First-principles data

r2SCAN gives Co₃Si (#225) a shear modulus of 102 GPa, a Young's modulus of 266 GPa, a Poisson ratio of 0.30, a density of 7.99 g/cm³, a hydrostatic bulk modulus of 225 GPa and a universal anisotropy index of 1.2.